At the r2SCAN with HSE06 band edges level, In on Ca's site in cotunnite-type CaH2 (space group Pnma) (in the growth that favours it most) (remark: further charges may be stable) shows a formation energy with the Fermi level at midgap of 3.44 eV.

According to r2SCAN with HSE06 band edges, V_{O} in In₇GaO₁₂ (space group C2/c) (8f site at (0.13, 0.37, 0.04), most favorable growth conditions for the defect) (remark: further charges may be stable) has a formation energy with the Fermi level at midgap of -1.51 eV.

According to r2SCAN, the (0 1 0) orthorhombic cobalt ditelluride surface (space group Pnnm) (Te-terminated, with Co beneath) has a local magnetic moment of the topmost Co atoms of 1.25 Bohr magnetons.

According to r2SCAN with HSE06 band edges, Si_{As} in AgSnO(AsO₄) (space group C2/c) (in equilibrium with the host's decomposition products) (remark: further charges may be stable) has an energy of formation for net charge 0 with the electron chemical potential at the VBM of 1.15 eV and an energy of formation for net charge -1 with the electron chemical potential at the VBM of 2.29 eV.

At the r2SCAN level, the (1 0 0) BaCuScS₃ surface (space group Cmcm) (BaCuScS₃-terminated, with BaCuScS₃ beneath) shows a Sc surface-atom displacement along the outward normal, referenced to the slab center of -0.45 angstrom, a Ba surface-atom displacement along the outward normal, referenced to the slab center of 0.11 angstrom and a Cu surface-atom displacement along the outward normal, referenced to the slab center of -0.29 angstrom.

At the CCSD(T) embedded in RPA+ level, Ge interstitial migration in diamond-cubic elemental silicon (net charge 0) shows a three-dimensional diffusion barrier of 0.45 eV.

At the r2SCAN level, the (1 0 0) Ca₅Au₂ surface (space group C2/c) (Ca-terminated, with Au beneath) shows a Ca surface-atom displacement along the outward normal, referenced to the slab center of -0.15 angstrom.

According to r2SCAN, the (1 1 0) full-Heusler Fe₂NbAl surface (Fe₂NbAl-terminated, with Fe₂NbAl beneath) has an azimuthally averaged tensile surface stress of 3.6 N/m.